Ti2TaMo6 in C2/m, monoclinic, neutral point defect Va_{Ti}, 27-atom supercell | PBEsol+DMFT | largest paramagnetic-state d-shell local moment at long times 0.202 μB | largest instantaneous d-shell moment m_inst 1.783 μB
Sr2Cu3S5 in Immm, orthorhombic | PBEsol+DMFT | largest paramagnetic-state d-shell local moment at long times 0.010 μB | largest instantaneous d-shell moment m_inst 0.390 μB | quasi-particle mass in units of the bare band mass 1.002
NbPd2 in Immm, orthorhombic, point defect Mn_{Pd}, 25% Mn substitution | PBEsol+DMFT | largest paramagnetic-state d-shell local moment at long times 3.391 μB | largest instantaneous d-shell moment m_inst 3.577 μB
CaFe6Ge6 in P6/mmm, hexagonal, point defect Pt_{Fe}, 1 in every 18 substituted | PBEsol+DMFT | largest paramagnetic-state d-shell local moment at long times 1.260 μB | largest instantaneous d-shell moment m_inst 2.025 μB
ordered Ta0.75Nb0.25Co2 in P3m1, trigonal, point defect Ir_{Co} (site 3 of 4), 1 in every 24 substituted | PBEsol+DMFT | largest paramagnetic-state d-shell local moment at long times 0.299 μB | largest instantaneous d-shell moment m_inst 1.748 μB
In2CrAlO6 in R3, rhombohedral | PBEsol+DMFT | largest paramagnetic-state d-shell local moment at long times 2.927 μB | largest instantaneous d-shell moment m_inst 3.058 μB
Pt2Ni5 in C2/m, monoclinic | PBEsol+DMFT | largest paramagnetic-state d-shell local moment at long times 0.328 μB | largest instantaneous d-shell moment m_inst 1.054 μB | quasi-particle mass in units of the bare band mass 1.935
CrTiHfN3 in Cm, monoclinic | PBEsol+DMFT | largest paramagnetic-state d-shell local moment at long times 1.583 μB | largest instantaneous d-shell moment m_inst 2.270 μB